Computed values

r²SCAN+U run on monoclinic F2Fe3H4KO12P3 (C2/c, #15) finished: enthalpy of formation = -2.08 eV per atom
r²SCAN+rVV10 run on monoclinic Au2Bi4Pd (C2/m, #12) finished: enthalpy of formation = -0.09 eV per atom